amorphous Si<sub>3</sub>N<sub>4</sub> (NH<sub>2</sub>: 4.3 nm⁻², NH: 4.3 nm⁻²), surface N atom (bonded to H and 2 Si, and to Si of the adsorbate; 1.0 Å below the adsorbate-free surface's top heavy atom) beside intact adsorbed SiH2I2, 0.86 nm⁻² coverage
functional: PBEsol ΔSCF on r2SCAN+rVV10 geometries
remark: its lab check passed, but had no case like this; one small patch, and a learned potential made the glass; the surface is metastable, as it has a lower form; partly dissociated, with a bond stretched by over 18%
N 1s core-level binding energy (CLBE, from the surface's pre-adsorption vacuum level, aligned to one measured peak): 402.51 eV
N 1s BE shift from the substrate signal: 1.35 eV

α-cristobalite SiO<sub>2</sub>(101) surface with 4.9 NH<sub>2</sub> groups per nm², surface N atom (bonded to 2 H and Si; 0.4 Å below the surface's top heavy atom; one of 4 alike)
functional: HSE06 ΔSCF on r2SCAN+rVV10 geometries
remark: its lab check passed, but had no case like this; one of several forms of this termination; the surface is metastable, as it has a lower form
nitrogen 1s ionisation energy referred to the vacuum level and calibrated against one measured line: 403.11 eV